First-principles data

low-cristobalite SiO2 (101) facet terminated by single silanols at 4.9/nm², C atom (in C10H18HfNO; bonded to 3 H and N; one of 2 alike) of the adsorbed product of the step O-Hf(C5H5)(NMe2)2* + iPrOH → O-Hf(C5H5)(NMe2)(OiPr)* + HNMe2 (earlier: HfCp(NMe2)3 binds at O-H and loses NMe2 as HNMe2), surface coverage 0.61 nm⁻² by r2SCAN on r2SCAN+rVV10 geometries (remark: the product may have lower forms) -> C Bader charge (ground state) 0.37 e, QTAIM charge of C in the presence of the core hole, including the hole's charge -0.74 e, adsorbate's uptake of Bader electrons in response to core ionisation (overstates the charge transfer) 0.07
α-Al2O3 [R-3c], Ir on Al's site, net spin 1 μB at charge -3 and 0 μB at charge -4 by HISS (remark: one charge is never the lowest (negative U); an unsure charge correction; such values missed their lab check) -> relaxation energy in charge state -3, from the equilibrium geometry of charge state -4 2.07 eV, relaxation energy in charge state -4, from the equilibrium geometry of charge state -3 1.97 eV
amorphous 5:1:6 indium-gallium-zinc oxide, O atom (bonded to 2 In and 1 Zn; to 2 In and 2 Zn without the defect; 3.71 Å from the defect) at interstitial H (charge +1; as a hydroxyl; nearest metals Zn at 2.5 Å, Zn at 2.6 Å, In at 2.6 Å, In at 2.6 Å and In at 2.8 Å) by HSE06 on r2SCAN geometries (remark: such values missed their lab check; a learned potential made the glass) -> C_Q (e²qQ/h) of ¹⁷O 5.08 MHz
an extra Ir atom in amorphous Al2O3, charge +3, mean over cells' lowest sites by r2SCAN (remark: a learned potential made the glass) -> Bader charge on the Ir atom 1.29 e, net spin moment 0 μB